Calculated properties

Cs3MgTiBr9 (space group P6322), wavelength: 589 / HSE06 with independent particles, at 589 nm / index of refraction at λ = 589 nm (HSE06, if hν is below the direct bandgap) 2.00 / optical birefringence at λ = 589 nm calculated from HSE06 bands (provided ħω is below the direct bandgap) 0.019